r2SCAN run on BaZn2(AsO4)2 (space group R-3), at a temperature of 600 K finished: lattice thermal conductivity (a) = 1.5 W/(m K), lattice thermal conductivity (b) = 1.5 W/(m K), lattice thermal conductivity (c) = 0.93 W/(m K)
r2SCAN run on Hf3Ni2Si3 (space group Cmcm) finished: thermal pressure at 300 K (a) = 4.5 MPa/K, thermal pressure at 300 K (b) = 3.2 MPa/K, thermal pressure at 300 K (c) = 5.0 MPa/K
r2SCAN with spin–orbit coupling run on Cu2GeSe3 (space group Cc), electrons (remark: The undoped crystal's own electrons and holes change the coefficient by 10 μV/K or more up to 10¹⁸ per cm³ at 300 K, up to 10²⁰ at 600 K and up to 10²⁰ at 900 K, and the second set's often at heavier doping and lower temperature too. Those values hang on the gap, and on giving electrons and holes the same relaxation time. r2SCAN usually makes a gap too narrow. HSE06 gives these bands a gap of 0.42 eV) finished: highest power factor over relaxation time (300 K) = 6.6 ×10¹⁰ W/(m K² s), highest power factor over relaxation time (600 K) = 20 ×10¹⁰ W/(m K² s), highest power factor over relaxation time (900 K) = 31 ×10¹⁰ W/(m K² s)
r2SCAN run on Ba4Ir3O10 (space group P2_1/c) finished: rms displacement at 298 K (Ba, a) = 0.080 Å, rms displacement at 298 K (Ba, b) = 0.111 Å, rms displacement at 298 K (Ba, c) = 0.091 Å, rms displacement at 298 K (Ir, a) = 0.064 Å, rms displacement at 298 K (Ir, b) = 0.063 Å, rms displacement at 298 K (Ir, c) = 0.065 Å
r2SCAN+U run on barium nickel niobate (space group P-3m1) finished: rms displacement along one axis at 0 K (Ba) = 0.035 Å, rms displacement along one axis at 0 K (Ni) = 0.040 Å, rms displacement along one axis at 0 K (Nb) = 0.031 Å, rms displacement along one axis at 0 K (O) = 0.058 Å
r2SCAN run on Mg2InPN4 (space group Pmn21) finished: elastic constant (C11) = 288 GPa, elastic constant (C12) = 107 GPa, elastic constant (C13) = 92.7 GPa, elastic constant (C22) = 268 GPa, elastic constant (C23) = 84.3 GPa, elastic constant (C33) = 290 GPa
r2SCAN run on wolframite InTaO4 (space group P2/c) finished: electronic permittivity = 4.50, ionic permittivity = 12.5, refractive index = 2.12, birefringence = 0.080, reflectance below the gap = 0.129, electronic polarisability = 9.32 Å³ per formula unit
r2SCAN with spin–orbit coupling run on GeRuS (space group Pmn2_1), p-type conduction (remark: The undoped crystal's own electrons and holes change the coefficient by 10 μV/K or more up to 10¹⁸ per cm³ at 600 K and up to 10¹⁹ at 900 K, and the second set's often at heavier doping and lower temperature too. Those values, of which some even have their sign reversed, hang on the gap, and on giving electrons and holes the same relaxation time. r2SCAN usually makes a gap too narrow. HSE06 gives these bands a gap of 1.34 eV) finished: Seebeck coefficient at 900 K (doping 1e+18 per cm³) = -73 μV/K, Seebeck coefficient at 900 K (doping 1e+19 per cm³) = 287 μV/K, Seebeck coefficient at 900 K (doping 1e+20 per cm³) = 343 μV/K, Seebeck coefficient at 900 K (doping 1e+21 per cm³) = 170 μV/K
PBEsol with spin–orbit coupling run on Mg4RuIrGe2 (space group P-6m2) finished: highest phonon energy = 41 meV
r2SCAN run on alpha-titanium aluminum carbide 312 finished: mean linear thermal expansion (1000 K) = 8.4 ppm/K, mean linear thermal expansion (1300 K) = 8.5 ppm/K
r2SCAN run on InRuO4 (space group P2_1/c), at a temperature of 600 K finished: lattice thermal conductivity (a) = 5.5 W/(m K), lattice thermal conductivity (b) = 5.0 W/(m K), lattice thermal conductivity (c) = 5.7 W/(m K)
HSE06 with spin–orbit coupling run on Mg4TeSe3 (space group R3m), p-type conduction finished: Seebeck coefficient at 600 K (doping 1e+18 per cm³) = 508 μV/K, Seebeck coefficient at 600 K (doping 1e+19 per cm³) = 310 μV/K, Seebeck coefficient at 600 K (doping 1e+20 per cm³) = 118 μV/K, Seebeck coefficient at 600 K (doping 1e+21 per cm³) = 43 μV/K